Task: estimate the vdW-DF3-opt1 result for CsCuZnSe$_2$ [Cmme, No. 67] (remark: doubtful: it includes the strain energy of another functional's geometry).
Answer: formation enthalpy -0.7 eV atom⁻¹

Q: What does PET-MAD-S 1.6 (machine-learned potential) give for TaMoN2 [Pmm2]?
A: The formation enthalpy is -0.9 eV atom⁻¹.

Task: estimate the LAK result for PbWSSe$_3$ [Pm, No. 6] (remark: doubtful: it includes the strain energy of another functional's geometry).
Answer: formation enthalpy -0.3 eV atom⁻¹

Task: estimate the DFT (r2SCAN) result for Cd$_4$SnSe$_2$Te$_3$ [R$\bar{3}$m, No. 166].
Answer: formation enthalpy -0.4 eV atom⁻¹

Q: What does MACE-MPA-0 (machine-learned potential) give for Sr$_2$PbO$_2$S$_2$ [C2/m, No. 12]?
A: The formation enthalpy is -1.8 eV atom⁻¹.

Q: What does revTPSS give for CaTa$_2$O$_6$ [P4/mmm, No. 123]?
A: The formation enthalpy is -2.9 eV atom⁻¹.

Task: estimate the DFT (r2SCAN) result for LuCu6Se8 [Fm-3m].
Answer: formation enthalpy -0.3 eV atom⁻¹

Q: What does DFT (r2SCAN) give for Nb$_7$W$_6$O$_{30}$ [P3, No. 143]?
A: The formation enthalpy is -2.4 eV atom⁻¹.

Q: What does TM give for Ge$_5$Si$_4$C$_3$ [Pm, No. 6] (remark: doubtful: it includes the strain energy of another functional's geometry)?
A: The formation enthalpy is 0.4 eV atom⁻¹.

Q: What does PET-OMat-S (machine-learned potential) give for Be2SnGePAs3 [P1]?
A: The formation enthalpy is -0.2 eV atom⁻¹.

Task: estimate the PET-MAD-S 1.6 (machine-learned potential) result for La$_4$PSe$_3$ [I4/mmm, No. 139].
Answer: formation enthalpy -2.2 eV atom⁻¹

Task: estimate the r2SCAN+SOC result for Y$_4$Ir$_7$Si$_6$ [Im$\bar{3}$m, No. 229].
Answer: formation enthalpy -1.1 eV atom⁻¹

Task: estimate the SevenNet-0 (machine-learned potential) result for TiTaCoSi$_2$ [I$\bar{4}$m2, No. 119].
Answer: formation enthalpy -0.4 eV atom⁻¹

Task: estimate the BLYP result for K$_2$Cd [P6/mmm, No. 191] (remark: doubtful: it includes the strain energy of another functional's geometry).
Answer: formation enthalpy 0.0 eV atom⁻¹

Q: What does DFT (PBEsol) give for PdPt$_3$Si$_4$ [Cm, No. 8]?
A: The formation enthalpy is -0.7 eV atom⁻¹.

Task: estimate the DFT (LDA) result for Hf$_3$Zr$_3$PdSb$_2$ [P$\bar{6}$2m, No. 189] (remark: doubtful: it includes the strain energy of another functional's geometry).
Answer: formation enthalpy -0.6 eV atom⁻¹

Q: What does MS1 give for ZnTiN2 [I-42d]?
A: The formation enthalpy is -0.9 eV atom⁻¹.

Q: What does DFT (PBEsol) give for InHgO [Cmme, No. 67]?
A: The formation enthalpy is -0.2 eV atom⁻¹.

Task: estimate the MACE-MPA-0 (machine-learned potential) result for LaPd [Cmcm].
Answer: formation enthalpy -0.8 eV atom⁻¹
In the lab, it shows a formation enthalpy of -150 kJ/mol (298 K, high temperature calorimetry).

Q: What does DFT (LDA) give for Ce$_2$ZrO$_6$ [P$\bar{3}$m1, No. 164] (remark: doubtful: it includes the strain energy of another functional's geometry)?
A: The formation enthalpy is -3.8 eV atom⁻¹.

Q: What does DFT (PBEsol) give for VTaNbN3 [P3m1]?
A: The formation enthalpy is -1.1 eV atom⁻¹.

Task: estimate the SevenNet-0 (machine-learned potential) result for ZnIn$_4$P$_4$Te [R3m, No. 160].
Answer: formation enthalpy -0.3 eV atom⁻¹

Task: estimate the PET-OMat-S (machine-learned potential) result for LiIn$_2$GaI$_4$ [P2/m, No. 10].
Answer: formation enthalpy -0.7 eV atom⁻¹

Q: What does hybrid DFT (HSE06) give for Rh5NiCu4 [P3m1]?
A: The formation enthalpy is 0.1 eV atom⁻¹.

Task: estimate the DFT (r2SCAN) result for PbNb$_6$Se$_{16}$ [Amm2, No. 38].
Answer: formation enthalpy -0.6 eV atom⁻¹

Task: estimate the SevenNet-0 (machine-learned potential) result for W$_2$TiMoTe$_8$ [Pmm2, No. 25] (remark: doubtful: it includes the strain energy of another functional's geometry).
Answer: formation enthalpy -0.3 eV atom⁻¹

Task: estimate the PET-OMat-S (machine-learned potential) result for MgCd$_3$S$_2$TeSe [Pm, No. 6].
Answer: formation enthalpy -0.7 eV atom⁻¹

Q: What does SCAN give for Nb$_2$MoO$_8$ [Cmm2, No. 35] (remark: doubtful: it includes the strain energy of another functional's geometry)?
A: The formation enthalpy is -2.6 eV atom⁻¹.

Task: estimate the DFT (r2SCAN) result for In$_6$S$_2$OSe$_6$ [Imm2, No. 44].
Answer: formation enthalpy -0.8 eV atom⁻¹

Task: estimate the SOGGA result for FrMnBi [P4/nmm, No. 129].
Answer: formation enthalpy 0.0 eV atom⁻¹

Q: What does MACE-MPA-0 (machine-learned potential) give for AuI$_3$ [P2$_1$/c, No. 14] (remark: doubtful: it includes the strain energy of another functional's geometry)?
A: The formation enthalpy is -0.2 eV atom⁻¹.

Task: estimate the PET-OMat-S (machine-learned potential) result for CrWCo$_{10}$ [Cm, No. 8].
Answer: formation enthalpy 0.1 eV atom⁻¹